DFT results

hexagonal ZrAgSn (space group P6₃mc) by DFT (r2SCAN) -> Im ε_inter at ħω = 3 eV 15, Im ε_inter at ħω = 5 eV 11
Sr2NiIrO6 (space group P1) by r2SCAN+U -> electron DOS effective mass 6.2 m₀, effective density of states in the conduction band at 300 K 3.9e+20 cm⁻³, separation between the lowest conduction band and the next one of the same spin 0.21 eV, hole effective mass 3.9 m₀, DOS effective mass m*_DOS (holes) 9.0 m₀, 300 K effective density of valence-band states NV 6.8e+20 cm⁻³